DFT results

Formula; Symmetry; lab value; Theory; Theoretical bandgap energy [eV]
MnV2O5; Cmcm; -; HSE06; 3.5
ZnAl2Se4; I-4; band gap = 3.68 eV (single crystal, 10 K, direct, from A exciton series limit, E||c, excitonic reflection spectra); G0W0 with spin-orbit coupling; 3.9